| compound | symmetry | case | theory | remark | surface energy per unit area [J/m^2] |
|---|---|---|---|---|---|
| SrAuIn | Pnma | (100) surface, 11.5 Å film | DFT-PBEsol | - | 0.90 |
| Ti2Si | P63/mmc | (10-10) surface, 15.2 Å film | PET-OMAD-S+D3(BJ) (machine-learned potential) | - | 3.31 |
| rhombohedral HfSrSb2 | R-3m | (11-20) face, 8.4 Å thick | DFT-PBEsol | - | 0.83 |
| orthorhombic Ni4Pt3 | Immm | (010) face, 5.4 Å thick | MACE-MPA-0 (machine-learned potential) | - | 2.08 |
| tetragonal Al2Co3W | P4/mmm | (110) face, 7.7 Å thick | PET-OMat-S (machine-learned potential) | - | 2.48 |
| Rb2PdH4 | P42/mnm | (100) surface, 14.5 Å film | DFT-r2SCAN | - | 0.21 |
| tetragonal strontium iron molybdenum oxide | I4/m | (100) face, 5.5 Å thick | DFT-r2SCAN | - | 1.03 |
| orthorhombic Ni5Pt6P | Immm | (001) face, 17.2 Å thick | MACE-MPA-0 (machine-learned potential) | - | 1.78 |
| hexagonal Co3Ti2Si | P6_3/mmc | (10-10) face, 4.1 Å thick | r2SCAN+rVV10 | doubtful: it includes the strain energy of another functional's geometry | 3.11 |
| LiScAuAl | F-43m | (110) surface, 6.8 Å film | PET-OMat-S (machine-learned potential) | - | 1.21 |
| hexagonal In3PdRu2Sc3 | P-62m | (10-10) face, 13.2 Å thick | r2SCAN+SOC | doubtful: it includes the strain energy of another functional's geometry | 1.43 |
| hexagonal CoNbGe | P6_3mc | (11-20) face, 4.0 Å thick | DFT (LDA) | doubtful: it includes the strain energy of another functional's geometry | 2.47 |
| orthorhombic PtZr2Si2Ge | Pmn2_1 | (100) face, 8.1 Å thick | DFT-HSE06 | doubtful: it includes the strain energy of another functional's geometry | 1.64 |
| ScAg8 | I4/mmm | (110) surface, 18.3 Å film | HISS | doubtful: it includes the strain energy of another functional's geometry | 0.83 |
| Ti2TaGe | P4/mmm | (110) surface, 11.7 Å film | DFT-r2SCAN | - | 1.92 |
| Cu3Au-type Cu3Pd | - | (311) face, 6.6 Å thick | mBEEF | doubtful: it includes the strain energy of another functional's geometry | 1.55 |
| orthorhombic ordered Ga0.5Al0.5Sb | Pmn2_1 | (100) face, 4.3 Å thick | LAK | doubtful: it includes the strain energy of another functional's geometry | 0.47 |
| tetragonal ordered Mg0.75Zn0.25Au | P4/mmm | (110) face, 11.5 Å thick | rev-vdW-DF2 | doubtful: it includes the strain energy of another functional's geometry | 1.03 |
| ZnIn2SnSb4 | I-42m | (100) surface, 12.8 Å film | PET-MAD-S 1.6 (machine-learned potential) | - | 0.74 |
| trigonal AlCu2Ni3 | P-3m1 | (0001) face, 12.3 Å thick | DFT-PBEsol | - | 2.20 |
| rhombohedral Sn4Ti6Hf | R-3m | (10-11) face, 9.5 Å thick | DFT-r2SCAN | - | 1.69 |
| rhombohedral BiSrO3 | R-3 | (11-20) face, 6.1 Å thick | DFT-HSE06 | - | 0.58 |
| monoclinic germanium(IV) oxide | - | (001) face, 4.4 Å thick | rigid-ion Morse (force field) | - | 2.18 |
| orthorhombic ZnCuPd3 | Cmcm | (001) face, 6.1 Å thick | DFT-HSE06 | doubtful: it includes the strain energy of another functional's geometry | 1.41 |
| orthorhombic NiRhMo2 | Pmmm | (110) face, 4.4 Å thick | HISS | doubtful: it includes the strain energy of another functional's geometry | 2.64 |
| monoclinic U2SbAsSe2 | P2_1/m | (010) face, 4.0 Å thick | DFT-PBEsol | - | 0.87 |
| orthorhombic RhIr2Cr | Ama2 | (010) face, 9.3 Å thick | DFT-PBEsol | - | 3.08 |
| monoclinic SnPd2BaSb | P2_1/m | (010) face, 9.3 Å thick | DFT-PBEsol | - | 0.84 |
| orthorhombic Zn2HgO3 | Fdd2 | (010) face, 15.3 Å thick | PET-OMat-S (machine-learned potential) | - | 0.51 |
| cubic RuTlCs2F6 | Fm-3m | (110) face, 13.0 Å thick | r2SCAN+D3(BJ)-ATM | - | 0.17 |
| cubic SrB6 (strontium boride) | Pm-3m | (110) face, 14.8 Å thick | DFT-PBEsol | - | 3.06 |
| hexagonal Al3PdY3Si2 | P-62m | (10-10) face, 11.8 Å thick | DFT-HSE06 | doubtful: it includes the strain energy of another functional's geometry | 1.24 |